Simulation summary

formula & space group & case & theory & remark & result \\
\hline
amorphous In-Ga-Zn oxide (In:Ga:Zn = 3:1:2) & - & O atom (bonded to 2 In and 1 Ga; 2.91 Å from the defect) at interstitial H (charge -1; as H on metal; nearest metals Zn at 1.8 Å, In at 1.9 Å, In at 2.8 Å, Zn at 3.1 Å and Ga at 3.3 Å) & DFT-r2SCAN & not checked against measurements; a learned potential made the glass; usually not the lowest form at this charge; without the cell's charged background, about 0.2 eV higher per unit of positive charge; with the core hole its sign may differ & initial-state chemical shift of the O 1s binding energy from its mean in the defect-free film -0.27 eV; O 1s binding energy shift in the initial-state approximation, relative to the same atom without the defect 0.00 eV \\
C & #227 & under (001)[110] shear, all other stress components relaxed & DFT-r2SCAN & - & change in volume when sheared to 1.4% strain 0.0 %; change in volume when sheared to 3.5% strain 0.1 %; change in volume when sheared to 7% strain 0.4 %; change in volume when sheared to 10.5% strain 1.0 %; change in volume when sheared to 14% strain 1.8 %; change in volume when sheared to 17.5% strain 3.0 % \\
SiH3(NEt2) adsorbed on hydroxylated monoclinic ZrO2(-111), with 4.5 bridging OH per nm² & - & molecular adsorption, coverage 0.75 nm⁻² & HSE06-D3//r²SCAN+rVV10 & not checked against measurements; a bond of the surface opens & ΔE$_{ads}$ (negative means binding) -2.27 eV \\
the reaction N2H4* + F* → NH2NH* + HF* on W(110) & - & - & harmonic transition-state theory on RPBE//rev-vdW-DF2 & a lower minimum lies just before the saddle & log₁₀(k$_{1}$/s⁻¹), forward step, per site with θ = 1 for each adsorbed reactant, T = 200 °C 7.1; log₁₀(k$_{1}$/s⁻¹), forward step, per site with θ = 1 for each adsorbed reactant, T = 300 °C 8.3; log₁₀(k$_{1}$/s⁻¹), forward step, per site with θ = 1 for each adsorbed reactant, T = 400 °C 9.1 \\
corundum (Al$_{2}$O$_{3}$) & - & Ni-for-Al substitution, most stable geometry for each charge state & DFT-HSE06 & not checked against measurements & ΔV$_{rel}$ (q = +1, E$_{F}$ = E$_{V}$) -0.3 Å^3; ΔV$_{rel}$ (q = +1, E$_{F}$ = E$_{C}$) 7.9 Å^3; formation energy shift per percent of tensile biaxial (001) strain, q = +1, at E$_{F}$ = E$_{V}$ 88 meV/%; dE_f/dε (uniaxial stress ∥ [100], tensile ε > 0, q = +1, E$_{F}$ = E$_{VBM}$) 31 meV/% \\
aqueous In-O scission with NH$_{3}$ as the etching species (In(OH)$_{2}$(H$_{2}$O)-OIn(OH)$_{2}$(H$_{2}$O) cluster for In$_{2}$O$_{3}$) & - & explicit solvation by 3 further H2O, 1 mol dm⁻³ etchant, mechanism in which the metal first coordinates the new ligand & ωB97M-V/C-PCM//B3LYP-D4 & this method missed its lab check; the metal has fewer neighbors than in many solids, so may react far more easily than its film; the metal may hold too few waters; ωB97M-V's barriers on metals are below measured ones; forms with a further bridge, which can be much lower, were left out & Gibbs energy of activation at 25 °C taken as the largest increase from the reactants or any preceding minimum 47.8 kJ/mol; log10 of the Eyring rate constant per bond (s⁻¹) at 25 °C and 1 M etchant 4.4 \\
amorphous In-Ga oxide (In:Ga = 2:1) & - & O atom (bonded to 3 In and 1 Ga; 2.78 Å from the defect) at an O vacancy holding one H (charge +1; as H on metal; the missing O was bonded to 1 In and 2 Ga; nearest metals Ga at 2.1 Å, Ga at 2.5 Å, In at 3.1 Å, Ga at 3.2 Å and Ga at 3.6 Å) & LAK on r²SCAN geometries & such values missed their lab check; a learned potential made the glass & ¹⁷O QCC (C_Q) 2.47 MHz \\
gas-phase reaction SbH2Ph → SbH2 + Ph & - & - & ωB97M-V//PBE0-D3(BJ) & not checked against measurements & bond dissociation enthalpy, ΔH_298 276.1 kJ/mol; ΔG$_{rxn}$ at 298 K and 1 bar 231 kJ/mol; ΔG$_{rxn}$ at 500 K and 1 bar 200 kJ/mol; ΔG$_{rxn}$ at 700 K and 1 bar 169 kJ/mol \\